First-principles data

1. gallium zinc oxide (amorphous, 1 Ga per 5 Zn), Zn atom (bonded to 4 O; 3.22 Å from the defect) at an O vacancy holding one H (charge +1; as H on metal; the missing O was bonded to 1 Ga and 2 Zn; nearest metals Zn at 1.7 Å, Zn at 1.9 Å, Ga at 2.4 Å, Zn at 2.8 Å and Zn at 2.8 Å): HSE06 on r2SCAN geometries (remark: such values missed their lab check; a learned potential made the glass) ⁶⁷Zn NQCC (C_Q) -8.2 MHz
2. gallium zinc oxide (amorphous, 1 Ga per 1 Zn), Zn atom (bonded to 3 O and 1 H; to 3 O without the defect; 1.70 Å from the defect) at an O vacancy holding one H (charge -1; as H on metal; the missing O was bonded to 1 Ga and 3 Zn; nearest metals Zn at 1.7 Å, Zn at 1.9 Å, Ga at 2.2 Å, Zn at 2.6 Å and Ga at 3.2 Å): HSE06 on r2SCAN geometries (remark: such values missed their lab check; a learned potential made the glass; metals trap two of the electrons) ⁶⁷Zn NQCC (C_Q) 25.5 MHz